DFT results

* otherwise clean Si(001)-2×1, reaction AsHC(CH3)3* → AsH* + H* + CH2C(CH3)2(g) (β-hydride elimination; the group's β H atom goes to a surface Si atom that is two bonds from its site) at the two atoms of one dimer (Si-AsHC(CH3)3 and Si-H), 2.36 nm² cell: HSE06-D3(BJ)//r²SCAN+rVV10 (remark: not checked against measurements; a bare dimer is flat rather than buckled in some state) reaction barrier 1.60 eV, reverse activation energy from the adsorbed products 0.59 eV
* α-cristobalite SiO2(101) with 4.9 single silanols per nm², reaction O-Mg(C5H5)* + NH3 → O-Mg(NH2)* + CpH (co-reactant's ligand exchange; following O-H* + MgCp2 → O-Mg(C5H5)* + CpH; the grafted Mg is bonded to one O and one OH of the surface), 1.63 nm² cell: HSE06-D3(BJ)//r²SCAN+rVV10 (remark: r2SCAN+rVV10 missed its lab check on barriers) activation energy from the adsorbed state 1.45 eV, relative energy of the transition state (zero = separated reactants) 0.37 eV
* Si0.5Ge0.5(100)-(2×1) surface, each dimer atom capped by one Cl, etch step (*Ge)(*Si)SiCl2 + Cl(g) → (*Si)SiCl3 + *Ge• (Cl• breaking the Si-Ge back bond, from the Si side; once the site has reacted with 1 Cl2), lateral cell area of 1.22 nm²: rev-vdW-DF2//r²SCAN+rVV10 (remark: r2SCAN+rVV10 missed its lab check on barriers; includes the strain of a crowded layer; its electronic state is in doubt; one random arrangement of the alloy; semilocal DFT tends to lower or remove radicals' barriers; the saddle covers only a later part of the step) activation energy referenced to the starting configuration of the path 0.00 eV, overall barrier (largest rise from any state to a later one) 0.00 eV
* a-HfO2 slab with 6.7 surface OH per nm², reaction EtSH → SEt* + H* (by S-H scission; EtSH = ethanethiol), lateral cell area: 1.19 nm²: rev-vdW-DF2//r²SCAN+rVV10 (remark: r2SCAN+rVV10 missed its lab check on barriers; one patch of a glass that a learned potential made; other bonds change too) activation barrier from the adsorbed state 0.39 eV, ΔETS (vs. separated reactants) -0.42 eV
* 4H-SiC (11-20) surface with the remaining sites H-covered, reaction Cl* + H* → HCl(g) (recombinative desorption) at two bonded surface atoms (Si-Cl and C-H), 1.07 nm² slab cell: ωB97M-V//r²SCAN+rVV10 (remark: r2SCAN+rVV10 missed its lab check on barriers; no saddle was found) reaction barrier 4.15 eV
* clean Ge(001)-2×1, reaction SiHCl3(g) → SiCl3* + H* (dissociative adsorption) at the two atoms of one dimer (bare Ge and bare Ge), 2.56 nm² cell: r²SCAN+rVV10 (remark: this method missed its lab check on barriers) activation energy from the adsorbed state 0.58 eV, relative energy of the transition state (zero = separated reactants) 0.10 eV, reverse activation barrier Ea(rev) 1.87 eV, overall energy barrier (largest rise from any state to a later one) 0.58 eV
* a-TiO2 slab with 4.1 surface OH per nm², reaction O-H* + RuCp2 → O-Ru(C5H5)* + CpH (RuCp2 = bis(cyclopentadienyl)ruthenium), lateral cell area: 1.46 nm²: optB88-vdW//r²SCAN+rVV10 (remark: r2SCAN+rVV10 missed its lab check on barriers; one patch of a glass that a learned potential made) activation barrier from the adsorbed state 1.44 eV, ΔETS (vs. separated reactants) 0.25 eV
* amorphous Al2O3 with 7.2 OH per nm², reaction Hf(NEtMe)4 → Hf(NEtMe)3* + NEtMe* (Hf(NEtMe)4 = tetrakis(ethylmethylamido)hafnium), 2.22 nm² cell: r²SCAN+rVV10 (remark: this method missed its lab check on barriers; includes a surface proton's move; one patch of a glass that a learned potential made; the slab has a lower form) activation barrier from the adsorbed state 1.00 eV
* β-Si3N4(0001) with 6.0 NH2 and 6.0 NH per nm², etch step (*N)2(*NH)Si(OCH3) + HF(g) + H2O(g) → (*N)2SiF(OCH3)···*NH2 + H2O(g) (HF adding across the Si-N back bond (to *NH), with H2O as the proton's relay), 1.50 nm² cell: RPBE//r²SCAN+rVV10 (remark: r2SCAN+rVV10 missed its lab check on barriers) activation energy from the adsorbed state 1.37 eV, transition state energy ETS referenced to the free reactants 0.74 eV, ΔE‡_rev (from an intermediate) 0.41 eV, overall activation energy (maximum energy rise from any state to any later state, desorption included) 1.41 eV
* W(110) bearing 3.5 terrace F per nm², etch step *WF + *F → WF2(g) (the W is an adatom, and takes F from the terrace), lateral cell area of 1.13 nm²: rev-vdW-DF2//r²SCAN+rVV10 (remark: not checked against measurements) activation energy Ea 0.62 eV, reverse activation energy from the adsorbed products 0.83 eV
* bare copper(111), reaction Ti(NMe2)4 → C8H23N4Ti* + H* (by C-H scission; Ti(NMe2)4 = tetrakis(dimethylamido)titanium), lateral cell area: 0.88 nm²: r²SCAN+rVV10 (remark: this method missed its lab check on barriers; crowded by its periodic images) activation barrier from the adsorbed state 0.97 eV, ΔETS (vs. separated reactants) -0.56 eV